First-principles data

Compound; Functional; a-axis lattice constant [Å]; Unit-cell edge length c [Å]; expt.
phenakite-type Li2MoO4; r2SCAN+rVV10; 14.226; 9.494; a = 14.33, c = 9.584 Å